DFT results

K on Ba's site in BaSrO2 (R-3m) (in the growth that favours it most) was studied in r2SCAN with HSE06 band edges, where its E$_{form}$ at the VBM (q = 0) equals 0.62 eV and its E$_{form}$ at the VBM (q = -1) equals 1.31 eV.
Within r2SCAN+SOC, Ti$_{2}$FeAs (P2$_{1}$/m, no. 11) is found to have a μ$_{orb}$ of Fe (spins ∥ [2 0 $\bar{3}$]) of 0.047 Bohr magnetons and an orbital magnetic moment of iron with spins along the b axis of 0.040 Bohr magnetons.
Within r2SCAN+SOC, SrCr$_{2}$P$_{2}$ (I4/mmm, no. 139) is found to have a m$_{L}$(Cr) with spins along the c direction of -0.012 Bohr magnetons and a m$_{orb}$(Cr) for M ∥ a of -0.014 Bohr magnetons.
NaCl-type LaN was studied in HSE06+SOC, where its thermopower of the undoped material at 300 K assuming DOS-proportional scattering equals -881 uV/K, its thermopower of the undoped material at 600 K assuming DOS-proportional scattering equals -516 uV/K and its thermopower of the undoped material at 900 K assuming DOS-proportional scattering equals -378 uV/K.
The 193Ir Mössbauer spectrum of Ir4Zn2SnGe (P4/mmm) was studied in r²SCAN, where its ΔE$_{Q}$(Ir) equals 1.85 mm/s, its main component V$_{zz}$ of the EFG tensor at Ir equals 11.8 ×10²¹ V/m² and its iridium electric field gradient (EFG) asymmetry parameter equals 0.32.
Within HSE06, Ca$_{3}$Ce$_{2}$NpN$_{6}$ (C2/m, no. 12) is found to have a computed direct band gap of 1.62 eV.
Within r2SCAN+SOC, Y$_{2}$MnSe$_{4}$ (Fd$\bar{3}$m, no. 227) is found to have a μ$_{orb}$ of Mn (spins ∥ [110]) of 0.010 Bohr magnetons and a μ$_{orb}$ of Mn (spins ∥ [1 $\bar{1}$ 0]) of 0.010 Bohr magnetons.
Within optB86b-vdW, SbAs (R3m) is found to have a formation energy from the elements of 0.0 eV/atom.
Within r²SCAN, Mg3Ir (P63cm) is found to have a first (lowest) plasmon energy of 13.38 eV and a spectral width of the indefinite-permittivity range of 0.00 eV.
The 189Os Mössbauer spectrum of Ag3OsI2Br6 (C2/m) was studied in r2SCAN+rVV10, where its e²qQ for Os equals -8.10 mm/s, its main component V$_{zz}$ of the EFG tensor at Os equals -11.4 ×10²¹ V/m² and its osmium electric field gradient (EFG) asymmetry parameter equals 0.08.
Within r²SCAN, FrPoF₆ (R3̄m, #166) is found to have a valence-band hole effective mass within the ab plane of 21 mₑ and an effective hole mass along the crystallographic c axis of 21 mₑ.
Li$_{2}$SrCoO$_{4}$ (I$\bar{4}$2m, no. 121) was studied in r2SCAN+SOC, where its m$_{L}$(Co) with spins along the c direction equals 0.038 Bohr magnetons and its m$_{orb}$(Co) for M ∥ a equals 0.038 Bohr magnetons.
Within r²SCAN, the 197Au Mössbauer spectrum of TaAu2Zn (P4/mmm) is found to have a ΔE$_{Q}$(Au) of -0.24 mm/s, a main component V$_{zz}$ of the EFG tensor at Au of -2.29 ×10²¹ V/m² and a gold electric field gradient (EFG) asymmetry parameter of 0.00.
Within HSE06+SOC, hole-type charge carriers in CaAu$_{2}$O$_{4}$ (I4$_{1}$/a, no. 88) is found to have an absolute Seebeck coefficient S(T = 900 K) at doping level N = 1e+18 cm⁻³ of 831 uV/K, an absolute Seebeck coefficient S(T = 900 K) at doping level N = 1e+19 cm⁻³ of 632 uV/K, an absolute Seebeck coefficient S(T = 900 K) at doping level N = 1e+20 cm⁻³ of 435 uV/K and an absolute Seebeck coefficient S(T = 900 K) at doping level N = 1e+21 cm⁻³ of 245 uV/K.
Within r2SCAN with HSE06 band edges, boron substituting for silicon in MnAlSi (I4mm, no. 107) (at the chemical potential limit most favorable to the defect) (remark: further charges may be stable) is found to have a formation energy with the Fermi level at midgap of 1.53 eV.
The 193Ir Mössbauer parameters of SrMg$_{3}$Ir (P4/nmm, no. 129) was studied in r²SCAN, where its ΔE$_{Q}$(Ir) equals -0.13 mm/s, its main component V$_{zz}$ of the EFG tensor at Ir equals -0.82 ×10²¹ V/m² and its iridium electric field gradient (EFG) asymmetry parameter equals 0.00.